Relaxed structures from a DFT study of the etch step (*N)2SiF2 + HF(g) + HF(g) → (*N)SiF3 + *NH + HF(g) (HF breaking the Si-N back bond, with a second HF as the proton's relay; once the site has reacted with 1 HF) on amorphous Si3N4 with 4.3 NH2 and 4.3 NH per nm²

They can include metastable forms, forms that only their symmetry keeps from distorting, and reference structures, such as a clean host or a free molecule. Many lattices were held, and may come from another functional. Learned potentials proposed many of the starting structures, and made any amorphous part.

A slab (4 F, 29 H, 45 N and 31 Si atoms), relaxed in r2SCAN+rVV10 with the first 39 atoms held:
109
Lattice="10.7284 0 0 0.5929 10.8538 0 0 0 25" pbc="T T F"
H 2.188 4.547 6
H 5.754 2.33 6.18
H 10.494 4.261 6.169
H 3.997 7.335 6.398
H 6.981 8.052 6.418
H 3.483 2.948 6.589
H 6.258 10.457 6.727
H 5.228 4.859 6.786
Si 1.007 4.577 6.898
H 1.956 8.568 7.009
H 10.335 1.802 7.179
N 3.734 6.919 7.282
Si 5.192 1.868 7.478
N 3.711 2.662 7.536
N 8.811 6.255 7.483
H 2.967 10.382 7.474
N 5.474 0.144 7.553
H 8.732 0.884 7.606
H 11.187 8.916 7.608
N 0.959 6.191 7.706
Si 7.428 7.49 7.714
N 8.138 0.096 7.828
Si 4.791 5.75 7.882
Si 2.231 7.385 7.867
N 10.335 8.554 8.019
N 1.193 3.546 8.275
Si 10.277 6.88 8.401
N 3.258 10.443 8.433
Si 10.619 2.415 8.501
N 6.178 6.616 8.522
Si 6.697 0.455 8.707
N 6.376 2.136 8.839
Si 2.889 3.427 8.774
Si 9.291 9.658 8.783
Si 8.696 4.95 8.914
N 7.897 8.588 8.904
N 9.094 3.269 8.985
N 3.942 4.813 9.137
N 2.371 7.853 9.543
Si 2.248 0.792 9.635
N 0.533 1.144 9.567
Si 3.491 9.249 9.626
Si 7.467 3.05 9.828
N 9.807 5.973 9.787
N 7.271 4.752 9.862
N 3.059 2.261 10
N 4.997 8.638 9.993
Si 6.664 8.912 10.047
Si 6.442 6.202 10.209
N 9.652 10.439 10.298
N 7.11 10.533 10.349
Si 3.925 5.08 10.832
Si 10.469 0.311 10.874
N 3.422 10.55 10.851
Si 1.993 7.04 11.124
N 7.081 7.575 11.092
N 5.028 6.273 11.234
N 2.305 5.309 11.325
Si 10.077 5.774 11.442
N 7.697 2.571 11.463
Si 8.44 10.338 11.526
Si 3.658 2.44 11.614
N 4.648 3.779 11.587
Si 4.74 7.921 11.593
N 0.996 9.821 11.69
N 10.531 4.126 11.796
N 0.407 7.11 11.756
N 10.112 1.386 12.134
N 3.076 8.012 12.126
Si 4.587 10.671 12.133
N 4.808 1.283 12.168
Si 9.323 2.886 12.256
Si 1.44 4.123 12.424
N 8.998 8.882 12.42
Si 6.468 1.824 12.549
H 5.097 3.988 12.479
N 8.761 6.026 12.505
Si 10.689 8.63 12.459
N 5.393 9.233 12.521
N 2.266 2.574 12.632
Si 7.959 7.513 12.554
Si 2.222 9.411 12.799
N 7.35 0.399 12.875
H 10.384 1.04 13.044
H 8.667 5.362 13.269
H 5.812 9.072 13.435
N 3.304 10.729 13.465
N 6.208 2.894 13.848
H 7.987 10.798 13.774
N 9.044 3.306 13.917
N 0.979 8.849 13.881
N 1.337 4.752 14.03
N 7.077 7.606 14.039
H 0.948 5.683 14.124
Si 2.277 1.608 14.183
H 6.962 3.465 14.201
H 9.916 3.635 14.33
H 3.744 10.306 14.291
H 6.595 6.777 14.365
F 0.732 1.831 14.545
H 8.687 2.566 14.512
H 5.465 2.721 14.509
H 2.166 4.673 14.608
H 1.119 8.153 14.601
F 3.467 2.543 14.801
H 7.545 8.051 14.817
F 2.415 0.748 15.693
F 5.265 10.598 15.68
H 3.874 0.217 15.911

A slab (4 F, 29 H, 45 N and 31 Si atoms), relaxed in r2SCAN+rVV10 with the first 39 atoms held:
109
Lattice="10.7284 0 0 0.5929 10.8538 0 0 0 25" pbc="T T F"
H 2.188 4.547 6
H 5.754 2.33 6.18
H 10.494 4.261 6.169
H 3.997 7.335 6.398
H 6.981 8.052 6.418
H 3.483 2.948 6.589
H 6.258 10.457 6.727
H 5.228 4.859 6.786
Si 1.007 4.577 6.898
H 1.956 8.568 7.009
H 10.335 1.802 7.179
N 3.734 6.919 7.282
Si 5.192 1.868 7.478
N 3.711 2.662 7.536
N 8.811 6.255 7.483
H 2.967 10.382 7.474
N 5.474 0.144 7.553
H 8.732 0.884 7.606
H 11.187 8.916 7.608
N 0.959 6.191 7.706
Si 7.428 7.49 7.714
N 8.138 0.096 7.828
Si 4.791 5.75 7.882
Si 2.231 7.385 7.867
N 10.335 8.554 8.019
N 1.193 3.546 8.275
Si 10.277 6.88 8.401
N 3.258 10.443 8.433
Si 10.619 2.415 8.501
N 6.178 6.616 8.522
Si 6.697 0.455 8.707
N 6.376 2.136 8.839
Si 2.889 3.427 8.774
Si 9.291 9.658 8.783
Si 8.696 4.95 8.914
N 7.897 8.588 8.904
N 9.094 3.269 8.985
N 3.942 4.813 9.137
N 2.371 7.853 9.543
Si 2.248 0.792 9.635
N 0.534 1.146 9.568
Si 3.492 9.249 9.626
Si 7.468 3.049 9.829
N 9.807 5.972 9.786
N 7.272 4.751 9.863
N 3.061 2.26 9.999
N 4.998 8.637 9.993
Si 6.664 8.912 10.047
Si 6.442 6.202 10.209
N 9.65 10.445 10.298
N 7.108 10.533 10.349
Si 3.926 5.08 10.832
Si 10.471 0.312 10.874
N 3.423 10.55 10.852
Si 1.992 7.04 11.124
N 7.081 7.574 11.091
N 5.028 6.273 11.234
N 2.306 5.31 11.325
Si 10.076 5.772 11.442
N 7.699 2.568 11.463
Si 8.439 10.342 11.525
Si 3.66 2.439 11.611
N 4.649 3.779 11.586
Si 4.739 7.921 11.592
N 0.994 9.816 11.682
N 10.53 4.125 11.795
N 0.406 7.108 11.757
N 10.123 1.387 12.137
N 3.075 8.013 12.126
Si 4.586 10.671 12.137
N 4.808 1.283 12.172
Si 9.326 2.883 12.258
Si 1.44 4.123 12.422
N 8.996 8.883 12.417
H 5.1 3.984 12.477
N 8.76 6.025 12.504
Si 10.687 8.63 12.456
N 5.394 9.232 12.521
Si 6.469 1.825 12.551
N 2.264 2.572 12.625
Si 7.96 7.512 12.553
Si 2.22 9.414 12.793
N 7.36 0.406 12.879
H 10.366 1.024 13.049
H 8.668 5.362 13.269
H 5.812 9.071 13.435
N 3.3 10.73 13.462
N 6.207 2.904 13.843
H 7.943 10.776 13.765
N 9.048 3.298 13.919
N 0.977 8.852 13.876
N 1.331 4.75 14.029
N 7.079 7.605 14.04
H 0.942 5.681 14.117
Si 2.294 1.627 14.184
H 6.966 3.467 14.197
H 9.921 3.624 14.334
H 3.723 10.308 14.294
H 6.607 6.771 14.368
H 8.688 2.556 14.51
H 5.472 2.722 14.511
F 0.754 1.816 14.576
H 2.16 4.673 14.607
H 1.114 8.161 14.601
F 3.443 2.621 14.798
H 7.553 8.049 14.816
F 5.446 10.794 15.564
F 2.511 0.764 15.683
H 4.029 0.345 15.828

A slab (4 F, 29 H, 45 N and 31 Si atoms), relaxed in r2SCAN+rVV10 with the first 39 atoms held:
109
Lattice="10.7284 0 0 0.5929 10.8538 0 0 0 25" pbc="T T F"
H 2.188 4.547 6
H 5.754 2.33 6.18
H 10.494 4.261 6.169
H 3.997 7.335 6.398
H 6.981 8.052 6.418
H 3.483 2.948 6.589
H 6.258 10.457 6.727
H 5.228 4.859 6.786
Si 1.007 4.577 6.898
H 1.956 8.568 7.009
H 10.335 1.802 7.179
N 3.734 6.919 7.282
Si 5.192 1.868 7.478
N 3.711 2.662 7.536
N 8.811 6.255 7.483
H 2.967 10.382 7.474
N 5.474 0.144 7.553
H 8.732 0.884 7.606
H 11.187 8.916 7.608
N 0.959 6.191 7.706
Si 7.428 7.49 7.714
N 8.138 0.096 7.828
Si 4.791 5.75 7.882
Si 2.231 7.385 7.867
N 10.335 8.554 8.019
N 1.193 3.546 8.275
Si 10.277 6.88 8.401
N 3.258 10.443 8.433
Si 10.619 2.415 8.501
N 6.178 6.616 8.522
Si 6.697 0.455 8.707
N 6.376 2.136 8.839
Si 2.889 3.427 8.774
Si 9.291 9.658 8.783
Si 8.696 4.95 8.914
N 7.897 8.588 8.904
N 9.094 3.269 8.985
N 3.942 4.813 9.137
N 2.371 7.853 9.543
N 0.527 1.124 9.562
Si 3.499 9.262 9.637
Si 2.244 0.785 9.654
Si 7.473 3.045 9.829
N 9.804 5.966 9.78
N 7.276 4.746 9.868
N 4.994 8.624 9.998
N 3.005 2.287 10.056
Si 6.662 8.908 10.061
Si 6.454 6.205 10.208
N 9.66 10.435 10.315
N 7.114 10.533 10.344
Si 3.96 5.09 10.814
Si 10.507 0.259 10.893
N 3.415 10.548 10.862
Si 1.967 7.084 11.088
N 7.128 7.553 11.062
N 5.046 6.279 11.244
N 2.318 5.366 11.25
Si 10.018 5.789 11.434
N 7.722 2.539 11.464
N 4.721 3.773 11.521
Si 8.433 10.33 11.526
Si 3.69 2.46 11.644
Si 4.709 7.923 11.602
N 11.11 7.084 11.745
N 0.982 9.751 11.731
N 10.501 4.134 11.786
N 10.239 1.389 12.143
N 3.049 7.955 12.142
N 4.761 1.263 12.235
Si 9.344 2.83 12.247
Si 1.42 4.272 12.243
Si 4.477 10.647 12.262
H 5.178 4.013 12.401
N 8.957 8.872 12.438
Si 6.45 1.797 12.547
N 8.719 6.006 12.516
Si 10.645 8.594 12.478
N 5.442 9.224 12.485
Si 7.916 7.503 12.57
N 2.394 2.925 12.731
N 7.392 0.418 12.887
Si 2.188 9.321 12.897
H 10.519 1.03 13.048
H 8.69 5.363 13.301
H 5.623 9.056 13.47
N 3.232 10.526 13.47
H 7.846 10.73 13.729
N 6.227 2.916 13.819
N 9.082 3.188 13.935
N 1.462 4.88 13.949
N 0.9 8.744 13.921
H 6.951 3.557 14.104
H 2.017 5.726 14.052
N 7.054 7.513 14.058
H 8.536 2.486 14.426
Si 2.53 3.242 14.43
H 9.966 3.251 14.433
H 0.572 5.032 14.414
H 5.465 2.856 14.475
H 6.723 6.654 14.471
H 3.395 10.627 14.46
H 0.986 8.039 14.64
H 7.247 8.21 14.761
F 3.481 1.954 14.903
F 3.629 4.276 15.009
H 4.64 0.803 15.11
F 5.209 0.056 15.184
F 1.314 2.802 15.385

A slab (4 F, 29 H, 45 N and 31 Si atoms), relaxed in r2SCAN+rVV10 with the first 39 atoms held:
109
Lattice="10.7284 0 0 0.5929 10.8538 0 0 0 25" pbc="T T F"
H 2.188 4.547 6
H 5.754 2.33 6.18
H 10.494 4.261 6.169
H 3.997 7.335 6.398
H 6.981 8.052 6.418
H 3.483 2.948 6.589
H 6.258 10.457 6.727
H 5.228 4.859 6.786
Si 1.007 4.577 6.898
H 1.956 8.568 7.009
H 10.335 1.802 7.179
N 3.734 6.919 7.282
Si 5.192 1.868 7.478
N 3.711 2.662 7.536
N 8.811 6.255 7.483
H 2.967 10.382 7.474
N 5.474 0.144 7.553
H 8.732 0.884 7.606
H 11.187 8.916 7.608
N 0.959 6.191 7.706
Si 7.428 7.49 7.714
N 8.138 0.096 7.828
Si 4.791 5.75 7.882
Si 2.231 7.385 7.867
N 10.335 8.554 8.019
N 1.193 3.546 8.275
Si 10.277 6.88 8.401
N 3.258 10.443 8.433
Si 10.619 2.415 8.501
N 6.178 6.616 8.522
Si 6.697 0.455 8.707
N 6.376 2.136 8.839
Si 2.889 3.427 8.774
Si 9.291 9.658 8.783
Si 8.696 4.95 8.914
N 7.897 8.588 8.904
N 9.094 3.269 8.985
N 3.942 4.813 9.137
N 2.371 7.853 9.543
Si 2.259 0.787 9.641
N 0.542 1.159 9.588
Si 3.5 9.256 9.627
Si 7.467 3.053 9.838
N 9.813 5.961 9.788
N 7.269 4.752 9.859
N 3.065 2.27 10.01
N 4.995 8.626 9.989
Si 6.657 8.908 10.051
Si 6.437 6.205 10.209
N 7.112 10.531 10.342
N 9.66 10.451 10.299
Si 3.935 5.092 10.82
N 3.446 10.551 10.829
Si 10.491 0.297 10.889
Si 1.987 7.08 11.124
N 7.092 7.564 11.076
N 5.015 6.291 11.218
N 2.316 5.335 11.32
Si 10.059 5.784 11.447
N 7.689 2.591 11.493
Si 8.438 10.316 11.51
Si 3.699 2.453 11.598
N 4.677 3.801 11.606
Si 4.714 7.932 11.602
N 0.989 9.794 11.709
N 0.405 7.096 11.77
N 10.543 4.141 11.855
N 4.784 1.271 12.194
N 10.183 1.396 12.166
N 3.055 8.021 12.155
Si 4.507 10.655 12.212
Si 9.339 2.876 12.312
Si 1.467 4.201 12.397
N 8.984 8.87 12.408
Si 6.463 1.793 12.542
H 4.947 4.164 12.521
N 8.721 5.995 12.492
Si 10.674 8.617 12.47
N 5.4 9.237 12.512
N 2.305 2.671 12.648
Si 7.934 7.5 12.55
N 7.389 0.398 12.868
Si 2.198 9.427 12.89
H 10.106 0.875 13.033
H 8.977 5.691 13.432
H 5.776 9.032 13.44
N 3.218 10.733 13.435
H 7.942 10.725 13.728
Si 2.24 1.477 13.893
H 2.062 5.863 13.928
N 0.92 8.839 13.911
N 6.241 2.725 14.021
N 9.033 3.06 14.01
N 1.542 4.988 14.008
N 7.047 7.582 14.029
H 5.779 4.059 14.108
F 5.385 5.032 14.158
H 6.508 6.742 14.248
H 7.185 2.834 14.427
H 9.257 3.963 14.422
H 9.51 2.36 14.567
H 0.312 5.352 14.584
F 0.867 1.554 14.693
H 5.615 2.243 14.663
H 2.056 4.429 14.686
H 0.994 8.175 14.671
H 7.61 7.827 14.836
F 3.308 1.925 15
F 10.109 5.642 14.993

A slab (4 F, 29 H, 45 N and 31 Si atoms), relaxed in r2SCAN+rVV10 with the first 39 atoms held:
109
Lattice="10.7284 0 0 0.5929 10.8538 0 0 0 25" pbc="T T F"
H 2.188 4.547 6
H 5.754 2.33 6.18
H 10.494 4.261 6.169
H 3.997 7.335 6.398
H 6.981 8.052 6.418
H 3.483 2.948 6.589
H 6.258 10.457 6.727
H 5.228 4.859 6.786
Si 1.007 4.577 6.898
H 1.956 8.568 7.009
H 10.335 1.802 7.179
N 3.734 6.919 7.282
Si 5.192 1.868 7.478
N 3.711 2.662 7.536
N 8.811 6.255 7.483
H 2.967 10.382 7.474
N 5.474 0.144 7.553
H 8.732 0.884 7.606
H 11.187 8.916 7.608
N 0.959 6.191 7.706
Si 7.428 7.49 7.714
N 8.138 0.096 7.828
Si 4.791 5.75 7.882
Si 2.231 7.385 7.867
N 10.335 8.554 8.019
N 1.193 3.546 8.275
Si 10.277 6.88 8.401
N 3.258 10.443 8.433
Si 10.619 2.415 8.501
N 6.178 6.616 8.522
Si 6.697 0.455 8.707
N 6.376 2.136 8.839
Si 2.889 3.427 8.774
Si 9.291 9.658 8.783
Si 8.696 4.95 8.914
N 7.897 8.588 8.904
N 9.094 3.269 8.985
N 3.942 4.813 9.137
N 2.371 7.853 9.543
Si 2.256 0.787 9.635
N 0.541 1.154 9.577
Si 3.495 9.251 9.629
Si 7.468 3.049 9.834
N 9.807 5.968 9.785
N 7.274 4.752 9.87
N 3.066 2.26 9.998
N 4.997 8.627 9.987
Si 6.659 8.911 10.051
Si 6.442 6.206 10.211
N 7.114 10.532 10.345
N 9.659 10.454 10.297
Si 3.937 5.086 10.83
N 3.437 10.554 10.84
Si 10.489 0.303 10.879
Si 1.996 7.058 11.125
N 7.086 7.571 11.091
N 5.028 6.28 11.237
N 2.322 5.32 11.338
Si 10.071 5.778 11.442
N 7.703 2.566 11.475
Si 8.443 10.328 11.513
Si 3.711 2.439 11.58
N 4.69 3.781 11.56
Si 4.723 7.928 11.598
N 0.409 7.101 11.745
N 0.989 9.805 11.699
N 10.536 4.128 11.799
N 10.196 1.403 12.15
N 3.065 8.03 12.123
N 4.799 1.263 12.19
Si 4.534 10.656 12.19
Si 9.342 2.879 12.26
Si 1.441 4.181 12.425
N 8.999 8.873 12.4
H 5.12 3.996 12.46
N 8.778 6.039 12.527
Si 10.686 8.615 12.456
N 5.398 9.233 12.513
Si 6.474 1.806 12.557
N 2.324 2.656 12.63
Si 7.948 7.515 12.56
Si 2.207 9.414 12.844
N 7.401 0.406 12.879
H 10.126 0.914 13.036
H 8.632 5.349 13.258
H 5.851 9.067 13.414
N 3.248 10.712 13.467
H 7.929 10.724 13.734
Si 2.221 1.501 13.891
N 6.174 2.854 13.87
N 9.049 3.269 13.923
N 0.95 8.822 13.891
N 1.304 4.738 14.05
N 7.069 7.657 14.037
H 6.884 3.465 14.245
H 0.757 5.581 14.184
H 6.31 7.024 14.271
H 9.916 3.565 14.37
H 8.633 2.543 14.497
H 5.416 2.662 14.51
H 2.161 4.824 14.586
H 1.097 8.121 14.606
F 0.836 1.503 14.656
H 3.831 10.013 14.703
H 7.627 7.829 14.863
F 3.285 1.896 15.014
F 4.305 6.961 14.982
H 4.253 7.893 15.176
F 4.206 9.438 15.447

A slab (4 F, 29 H, 45 N and 31 Si atoms), relaxed in r2SCAN+rVV10 with the first 39 atoms held:
109
Lattice="10.7284 0 0 0.5929 10.8538 0 0 0 25" pbc="T T F"
H 2.188 4.547 6
H 5.754 2.33 6.18
H 10.494 4.261 6.169
H 3.997 7.335 6.398
H 6.981 8.052 6.418
H 3.483 2.948 6.589
H 6.258 10.457 6.727
H 5.228 4.859 6.786
Si 1.007 4.577 6.898
H 1.956 8.568 7.009
H 10.335 1.802 7.179
N 3.734 6.919 7.282
Si 5.192 1.868 7.478
N 3.711 2.662 7.536
N 8.811 6.255 7.483
H 2.967 10.382 7.474
N 5.474 0.144 7.553
H 8.732 0.884 7.606
H 11.187 8.916 7.608
N 0.959 6.191 7.706
Si 7.428 7.49 7.714
N 8.138 0.096 7.828
Si 4.791 5.75 7.882
Si 2.231 7.385 7.867
N 10.335 8.554 8.019
N 1.193 3.546 8.275
Si 10.277 6.88 8.401
N 3.258 10.443 8.433
Si 10.619 2.415 8.501
N 6.178 6.616 8.522
Si 6.697 0.455 8.707
N 6.376 2.136 8.839
Si 2.889 3.427 8.774
Si 9.291 9.658 8.783
Si 8.696 4.95 8.914
N 7.897 8.588 8.904
N 9.094 3.269 8.985
N 3.942 4.813 9.137
N 2.371 7.853 9.543
Si 2.256 0.787 9.634
N 0.541 1.154 9.578
Si 3.495 9.251 9.629
Si 7.468 3.049 9.834
N 9.807 5.969 9.786
N 7.274 4.752 9.87
N 3.066 2.26 9.998
N 4.996 8.627 9.988
Si 6.659 8.911 10.051
Si 6.443 6.206 10.211
N 7.114 10.531 10.346
N 9.66 10.453 10.297
Si 3.937 5.086 10.83
N 3.437 10.555 10.839
Si 10.49 0.302 10.879
Si 1.997 7.058 11.126
N 7.087 7.571 11.09
N 5.029 6.28 11.237
N 2.323 5.321 11.339
Si 10.071 5.778 11.442
N 7.702 2.564 11.475
Si 8.444 10.328 11.513
Si 3.711 2.44 11.58
N 4.689 3.781 11.562
Si 4.725 7.928 11.599
N 0.409 7.1 11.748
N 0.991 9.804 11.699
N 10.535 4.128 11.8
N 10.195 1.402 12.15
N 3.066 8.028 12.126
N 4.799 1.263 12.188
Si 4.533 10.656 12.189
Si 9.341 2.878 12.26
Si 1.441 4.181 12.425
N 8.999 8.873 12.401
H 5.12 3.994 12.461
N 8.775 6.037 12.524
Si 10.686 8.615 12.456
N 5.399 9.234 12.513
Si 6.473 1.805 12.557
N 2.323 2.655 12.628
Si 7.949 7.514 12.559
Si 2.208 9.412 12.846
N 7.401 0.406 12.88
H 10.126 0.914 13.036
H 8.636 5.35 13.259
H 5.851 9.07 13.414
N 3.248 10.711 13.467
H 7.922 10.72 13.732
Si 2.219 1.5 13.888
N 6.173 2.855 13.868
N 9.049 3.267 13.923
N 0.95 8.822 13.893
N 7.073 7.656 14.037
N 1.306 4.738 14.05
H 6.889 3.458 14.244
H 0.765 5.584 14.186
H 6.309 7.03 14.27
H 9.915 3.567 14.369
H 8.638 2.539 14.497
H 5.421 2.655 14.514
H 2.165 4.815 14.586
H 1.095 8.12 14.606
F 0.833 1.497 14.651
H 3.841 10.033 14.705
H 7.634 7.819 14.863
F 3.282 1.896 15.012
F 4.333 7 15.049
H 4.281 7.936 15.222
F 4.229 9.48 15.458

A slab (3 F, 28 H, 45 N and 31 Si atoms), relaxed in r2SCAN+rVV10 with the first 39 atoms held:
107
Lattice="10.7284 0 0 0.5929 10.8538 0 0 0 25" pbc="T T F"
H 2.188 4.547 6
H 5.754 2.33 6.18
H 10.494 4.261 6.169
H 3.997 7.335 6.398
H 6.981 8.052 6.418
H 3.483 2.948 6.589
H 6.258 10.457 6.727
H 5.228 4.859 6.786
Si 1.007 4.577 6.898
H 1.956 8.568 7.009
H 10.335 1.802 7.179
N 3.734 6.919 7.282
Si 5.192 1.868 7.478
N 3.711 2.662 7.536
N 8.811 6.255 7.483
H 2.967 10.382 7.474
N 5.474 0.144 7.553
H 8.732 0.884 7.606
H 11.187 8.916 7.608
N 0.959 6.191 7.706
Si 7.428 7.49 7.714
N 8.138 0.096 7.828
Si 4.791 5.75 7.882
Si 2.231 7.385 7.867
N 10.335 8.554 8.019
N 1.193 3.546 8.275
Si 10.277 6.88 8.401
N 3.258 10.443 8.433
Si 10.619 2.415 8.501
N 6.178 6.616 8.522
Si 6.697 0.455 8.707
N 6.376 2.136 8.839
Si 2.889 3.427 8.774
Si 9.291 9.658 8.783
Si 8.696 4.95 8.914
N 7.897 8.588 8.904
N 9.094 3.269 8.985
N 3.942 4.813 9.137
N 2.371 7.853 9.543
Si 2.263 0.788 9.637
N 0.541 1.149 9.588
Si 3.487 9.259 9.634
Si 7.47 3.045 9.831
N 9.794 5.98 9.782
N 7.273 4.746 9.869
N 3.094 2.243 9.985
N 4.988 8.627 9.98
Si 6.654 8.911 10.05
Si 6.443 6.199 10.206
N 9.664 10.444 10.315
N 7.112 10.533 10.342
Si 3.917 5.093 10.828
Si 10.502 0.286 10.899
N 3.412 10.551 10.862
Si 1.967 7.069 11.098
N 7.097 7.563 11.071
N 5.032 6.273 11.235
N 2.289 5.36 11.275
Si 10.031 5.791 11.437
N 7.698 2.556 11.474
Si 8.428 10.337 11.518
Si 3.641 2.441 11.62
N 4.613 3.792 11.618
Si 4.712 7.921 11.58
N 11.108 7.109 11.742
N 0.984 9.789 11.748
N 10.495 4.153 11.782
N 3.056 7.978 12.128
N 4.751 1.265 12.226
N 10.232 1.416 12.167
Si 4.496 10.647 12.235
Si 9.338 2.886 12.258
Si 1.413 4.272 12.382
N 8.963 8.885 12.436
N 2.222 2.759 12.548
H 5.073 4.008 12.5
N 8.739 6.042 12.526
Si 10.652 8.61 12.477
N 5.426 9.226 12.473
Si 6.438 1.809 12.553
H 1.501 2.032 12.558
Si 7.919 7.518 12.556
N 7.39 0.424 12.883
Si 2.204 9.322 12.882
H 10.184 0.937 13.062
H 8.654 5.375 13.285
H 5.744 9.032 13.422
N 3.275 10.514 13.52
H 7.886 10.721 13.722
N 6.174 2.879 13.862
N 9.071 3.263 13.931
N 0.917 8.774 13.923
N 1.294 4.886 13.995
N 7.021 7.597 14.044
H 1.054 5.863 14.104
H 6.941 3.415 14.242
H 9.925 3.644 14.341
H 6.45 6.789 14.27
H 8.732 2.513 14.524
H 5.454 2.652 14.533
H 2.062 4.648 14.61
H 1.022 8.081 14.653
H 7.586 7.825 14.854
Si 2.463 0.432 14.979
F 1.112 1.245 15.092
F 3.643 1.442 15.285
F 3.029 10.282 16.2

A slab (3 F, 28 H, 45 N and 31 Si atoms), relaxed in r2SCAN+rVV10 with the first 39 atoms held:
107
Lattice="10.7284 0 0 0.5929 10.8538 0 0 0 25" pbc="T T F"
H 2.188 4.547 6
H 5.754 2.33 6.18
H 10.494 4.261 6.169
H 3.997 7.335 6.398
H 6.981 8.052 6.418
H 3.483 2.948 6.589
H 6.258 10.457 6.727
H 5.228 4.859 6.786
Si 1.007 4.577 6.898
H 1.956 8.568 7.009
H 10.335 1.802 7.179
N 3.734 6.919 7.282
Si 5.192 1.868 7.478
N 3.711 2.662 7.536
N 8.811 6.255 7.483
H 2.967 10.382 7.474
N 5.474 0.144 7.553
H 8.732 0.884 7.606
H 11.187 8.916 7.608
N 0.959 6.191 7.706
Si 7.428 7.49 7.714
N 8.138 0.096 7.828
Si 4.791 5.75 7.882
Si 2.231 7.385 7.867
N 10.335 8.554 8.019
N 1.193 3.546 8.275
Si 10.277 6.88 8.401
N 3.258 10.443 8.433
Si 10.619 2.415 8.501
N 6.178 6.616 8.522
Si 6.697 0.455 8.707
N 6.376 2.136 8.839
Si 2.889 3.427 8.774
Si 9.291 9.658 8.783
Si 8.696 4.95 8.914
N 7.897 8.588 8.904
N 9.094 3.269 8.985
N 3.942 4.813 9.137
N 2.371 7.853 9.543
N 0.527 1.126 9.569
Si 3.5 9.262 9.631
Si 2.246 0.784 9.656
Si 7.469 3.046 9.832
N 9.803 5.968 9.78
N 7.276 4.746 9.869
N 4.993 8.615 9.979
N 3.007 2.288 10.056
Si 6.66 8.909 10.062
Si 6.453 6.204 10.205
N 9.668 10.424 10.318
N 7.119 10.534 10.342
Si 3.958 5.091 10.816
Si 10.509 0.261 10.903
N 3.422 10.544 10.855
Si 1.969 7.089 11.088
N 7.133 7.55 11.06
N 2.317 5.371 11.248
N 5.046 6.28 11.246
Si 10.024 5.793 11.434
N 7.708 2.547 11.471
N 4.714 3.776 11.535
Si 8.436 10.321 11.524
Si 4.7 7.927 11.587
Si 3.681 2.46 11.65
N 11.112 7.092 11.739
N 10.498 4.134 11.775
N 0.988 9.764 11.758
N 10.222 1.394 12.148
N 3.049 7.962 12.144
N 4.758 1.259 12.225
Si 9.334 2.84 12.248
Si 1.415 4.275 12.24
Si 4.481 10.644 12.258
H 5.147 4.018 12.425
N 8.966 8.868 12.448
N 5.452 9.225 12.449
N 8.742 6.019 12.531
Si 10.654 8.594 12.484
Si 6.441 1.79 12.552
Si 7.921 7.503 12.562
N 2.38 2.926 12.727
N 7.379 0.403 12.879
Si 2.196 9.321 12.927
H 10.498 1.038 13.055
H 8.66 5.339 13.281
H 5.721 9.029 13.412
N 3.274 10.49 13.49
H 7.933 10.738 13.744
N 6.193 2.844 13.87
N 9.061 3.215 13.927
N 1.442 4.893 13.935
N 0.902 8.734 13.936
H 2.009 5.73 14.046
N 7.023 7.557 14.045
H 6.853 3.538 14.179
H 6.515 6.726 14.32
H 2.709 0.041 14.412
H 8.482 2.541 14.419
Si 2.501 3.228 14.437
H 9.939 3.261 14.439
H 0.549 5.055 14.389
H 5.409 2.713 14.494
H 0.997 8.018 14.644
H 7.527 7.919 14.844
F 3.408 1.947 14.901
F 3.585 4.277 15.026
F 1.233 2.818 15.349
